Simulation summary

Ca-Hf co-doped h-BN-like Al$_{0.67}$Sc$_{0.33}$N (8.33% Ca, 8.33% Hf of cation sites), constrained to be planar, relaxed lattice parameters and positions (zero stress), one Al$_{24}$Sc$_{16}$Hf$_4$Ca$_4$N$_{48}$ SQS, no configurational averaging; r2SCAN (remark: not checked against measurements); lattice constant a 3.528 Å; lattice constant c 4.407 Å
YAG (YAG) in No. 230, Au on the Y site (Au$_{Y}$); DD-RSH-CAM (remark: spin-orbit coupling matters here, and is left out; less sure for a partly filled d or f shell; the carriers may be the host's own; a charge may not be stable; the host's gap may be too wide); transition level above valence band (+2/+1) 1.74 eV; transition level below conduction band (+2/+1) 6.34 eV
the reaction SiH2I2* → SiH2I* + I* on Si-terminated tetragonal WSi2(112) precovered with 8.0 Cl per nm², 1.24 nm² cell; harmonic transition-state theory on optB88-vdW//rev-vdW-DF2 (remark: the same calculation in rev-vdW-DF2 missed its lab check on clean surfaces' barriers; the surface itself rearranges; the layer rearranges into a lower form than its reference; the layer has a lower arrangement that the search missed; counts from the reactant's rearranged layer; the top may be too high, as its layer is in a higher form than the reactant's; may include a further rebuilding of the surface; no saddle, and the path may rise further); log10 of the forward rate constant in s⁻¹ (200 °C) -15.6; log10 of the forward rate constant in s⁻¹ (300 °C) -10.7; log10 of the forward rate constant in s⁻¹ (400 °C) -7.3
interfacial diffusion of Mg at the Cu(111)/TaN(0001) coincidence interface with N-terminated WC-type TaN, lattices matched 4:3 by surface cells, in-plane rotation 30°, TaN lattice strained to fit by -0.6% and -0.6%; r2SCAN (remark: this method missed its lab check; an idealized interface); energy of the substitutional Mg above the most stable state of Mg there 0.00 eV; energy of the pair of substitutional Mg and a vacancy on Cu sites above the most stable state of Mg there 0.14 eV
amorphous indium-zinc oxide (2:1 In:Zn), O atom (bonded to 4 In; 2.84 Å from the defect) at an O vacancy (charge +2; the missing O was bonded to 3 In; nearest metals In at 1.9 Å, In at 2.2 Å, In at 2.5 Å, In at 3.0 Å and In at 3.2 Å); HSE06 on r2SCAN geometries (remark: such values missed their lab check; a learned potential made the glass); quadrupole coupling C_Q of ¹⁷O -3.54 MHz
gaseous SiMe(NEt2), name: (diethylamido)(methyl)silicon; binary-encounter-Bethe (BEB) theory on G0W0 levels//ωB97X-D3(BJ) (remark: not checked against measurements); total electron-impact ionization cross section at 70 eV 21.3 Å²; total electron-impact ionization cross section at 100 eV 20.4 Å²; total electron-impact ionization cross section at 200 eV 15.8 Å²; total electron-impact ionization cross section at 500 eV 9.10 Å²; total electron-impact ionization cross section at 1000 eV 5.47 Å²
amorphous indium-gallium oxide (1:1 In:Ga), Ga atom (neighbours O at 1.82, 1.89 and 1.93 Å; H at 1.56 Å; nearest metal Ga at 2.88 Å; 1.56 Å from the defect) at an O vacancy with one H 3.0 Å away (charge +1; as H on metal; the missing O was bonded to 2 In and 2 Ga; the metals nearest to the vacant site are In at 2.2 Å, Ga at 2.4 Å, Ga at 2.4 Å, In at 2.8 Å and Ga at 3.4 Å); HSE06 on r2SCAN geometries (remark: such values missed their lab check; a learned potential made the glass); quadrupole coupling C_Q of ⁷¹Ga 26.8 MHz; field-gradient asymmetry η 0.87
initially clean Cu(111) with 27.3 H atoms added per nm², recoil ejection of Cu from the surface, outward normal kick, Cu site with 9 Cu-Cu and 4 Cu-H bonds to the surface, 0.98 Å down from the uppermost atom, 0.66 nm² surface cell at 0 K; r2SCAN molecular dynamics (remark: this method missed its lab check on differences between elements' cohesive energies; may be off, as the trajectory didn't conserve energy well; it probably has to squeeze past another atom); threshold recoil energy (at which the Cu leaves as CuH) 5.87 eV
prereaction complex for the ligand exchange WHF$_5$(g) + AlH$_3$(g) → WH$_2$F$_4$(g) + AlH$_2$F(g), in the singlet electronic state; ωB97X-D3(BJ); W-F distance (bond that the reaction breaks) 1.84 Å; W-F Mayer bond order (bond that the reaction breaks) 1.08; Al-H distance (bond that the reaction breaks) 1.72 Å; Al-H Mayer bond order (bond that the reaction breaks) 0.37; W-H distance (bond that the reaction forms) 1.82 Å; W-H Mayer bond order (bond that the reaction forms) 0.53
bare AlN(10-10), surface Al atom (bonded to 3 N, and to Cl of the adsorbate; level with the adsorbate-free surface's top heavy atom; Al-N 1.79 to 1.90 Å, Al-adsorbate Cl 2.26 Å; one of 2 alike) beside the adsorbed product of the step TiCl4 → TiCl3* + Cl*, coverage 1.08 per nm²; HSE06 ΔSCF on r2SCAN+rVV10 geometries (remark: its lab check passed, but had no case like this; the product may have lower forms); core-level Al 2p3/2 binding-energy shift (relative to the substrate's own line) 0.39 eV
extra Rh atom in amorphous SiOₓ with x = 1.75, +1 charge state, Fermi level at the middle of the gap, averaged over supercells using the most stable site in each; r2SCAN (remark: not checked against measurements; the glass is a bond-switching model); solution energy (against bulk Rh) 2.62 eV; solution energy (against a free Rh atom) -2.79 eV
HfSiO4 in I41/amd, Cu on Hf's site, charge -1, spin 1, about C2v symmetry, nucleus: Cu with 6 O at 1.99 to 2.18 Å, part of the defect and with the most spin; HSE06 (remark: transition-metal guests' couplings missed their lab check; much of the isotropic part may be the PAW potential's error; the orbital term is left out, and may be large); principal ⁶³Cu hyperfine value (smallest in size) -206 MHz; principal ⁶³Cu hyperfine value (middle in size) -268 MHz; principal ⁶³Cu hyperfine value (largest in size) -300 MHz; core-polarization part of the isotropic ⁶³Cu hyperfine coupling -169 MHz
Zn$_4$SeS$_3$ in No. 215, Cr on the Zn site (Cr$_{Zn}$), ordered alloy; HSE06 (remark: this method missed its lab check); highest stable charge 1 e; lowest stable charge -1 e
gas-phase ion-pair formation e⁻ + ScCl3(SMe2) → ScCl3⁻ + Me2S⁺ + e⁻; CCSD(T)//ωB97X-D3(BJ) (remark: not checked against measurements); thermochemical threshold energy at 0 K 8.32 eV
amorphous phase of In-Ga-Zn-O with 4:1:1 cation stoichiometry, O atom (neighbours In at 2.06 Å (which has 5 O), Zn at 2.13 Å (5 O), In at 2.15 Å (6 O), In at 2.29 Å (7 O)), undefected host, quenched structure no. 7; r2SCAN (remark: not checked against measurements; a learned potential made the glass); initial-state O 1s binding-energy shift (relative to its element's mean in the defect-free film) -0.26 eV
ZnTe (space group F-43m) doped with Br to 1.1×10²¹ cm⁻³ (6.25% substitution of Te), ordered doping with neutral centers, lattice parameters constrained to undoped r2SCAN+rVV10 values, excluding spin-orbit coupling; HSE06 on r2SCAN geometries (remark: this method missed its lab check; the band is ill-defined at some k-points; the Fermi level is uncertain; the sampled k-points may miss some valleys); Fermi level above the valence band edge 2.847 eV; rise of the absorption edge 0.648 eV
pristine β-Si$_3$N$_4$(10$\bar{1}$0), surface Si atom (bonded to 3 N, and to F of the adsorbate; 0.1 Å above the adsorbate-free surface's top heavy atom) beside intact adsorbed HF, areal coverage of 0.76 per square nanometer; r2SCAN on r2SCAN+rVV10 geometries (remark: at best metastable, as a reacted form is lower); Bader charge of Si (ground state) 3.07 e; Bader charge of Si (with the core hole, counting its charge) 3.03 e
amorphous gallium-zinc oxide (5:1 Ga:Zn), O atom (neighbours Ga at 1.80 Å (which has 3 O), Ga at 1.93 Å (4 O), Ga at 1.99 Å (5 O); 2.01 Å from the defect) at an O vacancy holding one H (charge +1; as H on metal; the missing O was bonded to 3 Ga and 1 Zn; nearest metals Ga at 1.7 Å, Ga at 2.1 Å, Ga at 2.3 Å, Zn at 2.8 Å and Ga at 3.5 Å); LAK on r2SCAN geometries (remark: such values missed their lab check; a learned potential made the glass); quadrupole coupling C_Q of ¹⁷O 5.10 MHz; field-gradient asymmetry η 0.43
gas-phase oxidative addition of CH$_4$ to Pt(CH$_3$)$_2$(CO)$_2$ to form PtH(CH$_3$)$_3$(CO)$_2$; transition-state theory with Eckart tunneling on ωB97M-V//ωB97X-D3(BJ) (remark: this method missed its lab check on rates; may be far slower at low pressure); log10 of the rate constant in cm³ molecule⁻¹ s⁻¹ (100 °C, high-pressure limit) -45.7; log10 of the rate constant in cm³ molecule⁻¹ s⁻¹ (200 °C, high-pressure limit) -38.8; log10 of the rate constant in cm³ molecule⁻¹ s⁻¹ (300 °C, high-pressure limit) -34.2; log10 of the rate constant in cm³ molecule⁻¹ s⁻¹ (400 °C, high-pressure limit) -31.0
Si(OH)-NH + H$_3$PO$_4$ reaction (aq, Si–N cleavage, corner site of the Si$_4$(NH)$_6$ cage model of silicon nitride, other corners bearing H), 3 additional explicit H₂O, etchant at 1 mol L⁻¹, associative reaction path; r2SCAN-D4/SMD//B3LYP-D4 (remark: this method missed its lab check); Gibbs energy of the first intermediate relative to the separated reactants (adduct, 25 °C) -34.6 kJ/mol; Gibbs energy of the second intermediate relative to the separated reactants (adduct, 25 °C) -38.4 kJ/mol; Gibbs energy of the second transition state relative to the separated reactants (H transfer, 25 °C) -41.4 kJ/mol; Gibbs energy of the third intermediate relative to the separated reactants (adduct, 25 °C) -42.3 kJ/mol
zinc-blende SiGe, Se on the Si site (Se$_{Si}$), an ordered alloy, charge +1, spin 1/2, about Td symmetry, nucleus: Ge with 4 Si at 2.40 Å, 3.78 Å from the atom with the most spin, mean of 12 alike; r2SCAN on HSE06 geometries (remark: the isotropic part lacks core polarization); isotropic ⁷³Ge hyperfine coupling a -6.78 MHz; axial ⁷³Ge hyperfine coupling b (A∥ = a + 2b) -0.31 MHz
m-HfO$_2$($\bar{1}$11) fluorinated to 18.3 F atoms/nm², one impact of a neutral 25 eV Kr atom, normal incidence, aimed 0.1 Å from the highest Hf atom, on a line passing 0.54 Å from an F 1.8 Å above the top and 0.10 Å from an Hf at the top, slab at 0 K, depths below the host's highest atom, negative above it; r2SCAN molecular dynamics (remark: one trajectory, not a mean); kinetic energy of the projectile (at 91.4 fs) 1.33 eV; kinetic energy of the projectile (at 125.5 fs) 1.58 eV; kinetic energy of the projectile (at 156.8 fs) 2.16 eV; kinetic energy of the projectile (at 210.2 fs) 2.25 eV; kinetic energy of the projectile (at 237.2 fs) 2.24 eV
gaseous Fe(CO)3(PF3)⁻, doublet, anion of: tricarbonyl(trifluorophosphine)iron; ωB97X-D3(BJ); Hirshfeld charge on the Fe atom -0.21 e; Hirshfeld charge on each carbonyl ligand -0.21 e; Hirshfeld charge on the trifluorophosphine ligand -0.17 e; Hirshfeld spin population on the Fe atom 0.87; Hirshfeld spin population on each carbonyl ligand 0.04; Hirshfeld spin population on the trifluorophosphine ligand 0.00
iridium monosilicide in No. 62, interstitial I atom (I$_{i}$), competing low-energy geometry, I_Si plus the kicked-out Si in an off-lattice position, I coordination: 6 Ir + 3 Si, d(I–nearest ideal Si site) = 0.13 Å; PBEsol on rescaled r2SCAN geometries (remark: not checked against measurements; the lowest interstitial has a host atom off its site, which may take a high barrier to reach; the small cell strains the interstitial, raising its energy); relative energy (above r2SCAN's most stable site, which has I next to 6 Ir and 3 Si, host Si displaced off the lattice sites; without zero-point energy) 0.11 eV